Calculated properties

Compound, Symmetry, Case, Method, Result, observed
Mg2CdZn3O6, P3m1, -, DFT-PBEsol, cell length a 3.051 Å; cell length c 15.03 Å; density ρ 6.211 g cm⁻³; mean distance to the closest neighbouring atom 2.140 Å; shortest center-to-vertex distance in the Mg coordination polyhedron 2.106 Å; maximum distance from Mg to its first-shell neighbors 2.121 Å, -
antifluorite K2Te, -, 1 GPa, DFT-r2SCAN, cell length a 8.021 Å; density ρ 2.649 g cm⁻³; mean distance to the closest neighbouring atom 3.473 Å; shortest center-to-vertex distance in the Te coordination polyhedron 3.473 Å; maximum distance from Te to its first-shell neighbors 3.473 Å; volumetric change -5.925 %, "K2Te (Fm-3m) at ambient pressure: density = 2.5 g/cm³; K2Te (cF12, Fm-3m) at ambient pressure: a = 8.17 Å"
PdNi, R-3m, -1% uniaxial strain along [11-20], DFT-PBE, cell length a 2.699 Å; cell length c 12.73 Å; density ρ 10.31 g cm⁻³; mean distance to the closest neighbouring atom 2.630 Å; shortest center-to-vertex distance in the Pd coordination polyhedron 2.630 Å; maximum distance from Pd to its first-shell neighbors 2.699 Å, -
CoNi3, "R-3m, rhombohedral", -, DFT-PBEsol, cell length a 2.444 Å; cell length c 24.05 Å; density ρ 9.410 g cm⁻³; mean distance to the closest neighbouring atom 2.441 Å; shortest center-to-vertex distance in the Co coordination polyhedron 2.440 Å; maximum distance from Co to its first-shell neighbors 2.444 Å, -